DFT results

SiH2OC(CH3)(CHC(CH3)(O)) adsorbed on Ni/Si-terminated NiSi(111) was studied in rev-vdW-DF2, where its shortest bond from adsorbate C to surface Si equals 1.95 Å, its shortest bond from adsorbate O to surface Si equals 1.76 Å, its shortest bond from adsorbate O to surface Ni equals 2.09 Å, its shortest bond from adsorbate Si to surface Ni equals 2.28 Å, its longest C-C bond length within the adsorbate equals 1.57 Å and its longest C-O bond length within the adsorbate equals 1.51 Å.
cyclo[CH2CH2CH2CHCH] adsorbed on Mo/Si-terminated tetragonal MoSi2(110) was studied in rev-vdW-DF2, where its shortest bond from adsorbate C to surface Si equals 1.93 Å, its shortest bond from adsorbate C to surface Mo equals 2.60 Å, its shortest bond from adsorbate H to surface Mo equals 2.06 Å, its C-H bond length within the adsorbate equals 1.15 Å and its longest C-C bond length within the adsorbate equals 1.56 Å.
adsorbed CH on Co/Si-terminated CoSi2(110) was studied in rev-vdW-DF2, where its shortest bond from adsorbate C to surface Si equals 1.87 Å, its shortest bond from adsorbate C to surface Co equals 2.07 Å and its C-H bond length within the adsorbate equals 1.10 Å.